Simulation summary

| Compound | Case | Functional | Remark | Energy cost of releasing both volatile products from the surface into the gas phase [eV] |
|---|---|---|---|---|
| amorphous SiO2 with 4.1 Si-CH3 per nm² | etch step (*O)2Si(CH3)2 + HF(g) + H2O(g) → (*O)2SiF(CH3) + CH4(g) + H2O(g) (HF replacing CH3, with H2O as the proton's relay), at the Si that starts bonded to O at 1.64, O at 1.65, C at 1.84 and C at 1.85 Å, whose 1.85 Å bond breaks, 1.45 nm² cell | HSE06-D3(BJ)//r2SCAN+rVV10 with a CCSD(T) cluster correction | not checked against measurements; a better way to the gas may need less; may include the release of crowding strain; one patch of a glass that a learned potential made; one site of one small amorphous model | 0.46 |